Ba2LuSbO6 in Fm-3m was studied in DD-r²SCANH with spin-orbit coupling, where its calculated band gap equals 6.65 eV.